Calculated properties

- dhcp La (space group P63/mmc): AM05 spin contribution to the La magnetic moment 0.00 μ_B